First-principles data

- CsGdCdSe3 (space group Cmcm), Ga substituting for Cd, 1 in 6: PBEsol computed widest band gap in the vicinity of the Fermi level 1.688 eV, computed energy separation between the highest filled and lowest empty states 0.000 eV; vs experimental value: undoped CsGdCdSe3 (Cmcm): band gap = 2.6 eV (single crystal, (010) face)
- hafnium gold gallium nitride (Hf4AuGaN2) (space group No. 187), (11-20) surface, thickness t = 4.8 Å: r2SCAN (remark: doubtful: the k-mesh, or the interpolation on it, may be too coarse) density of states within about 0.2 eV of the Fermi energy 0.578 states/eV per atom
- (010)-oriented Y6AsSe5 surface (space group No. 12), thickness t = 6.0 Å: HSE12s computed VBM–CBM gap 0.00 eV
- Ge4Si5C3 (space group No. 156), Bi-for-Ge substitution (site 1 of 4), site fraction 1/12: OFR2 density of states within about 0.4 eV of the Fermi energy 0.120 states/eV per atom
- Hf4TiSSe9 (space group Cm), sheet, 2 layers: r2SCAN+rVV10 valence band maximum below the vacuum level 5.83 eV
- intermetallic Sc4Pd2AgIn (space group No. 166): HSE06 density of states within about 0.2 eV of the Fermi energy 0.512 states/eV per atom
- Zn8HgCdS2Te8 (space group No. 8): r2SCAN E_form -0.54 eV atom⁻¹
- (110)-oriented intermetallic La4YAu5 surface (space group No. 123), thickness t = 10.4 Å: PBEsol vacuum work function 2.98 eV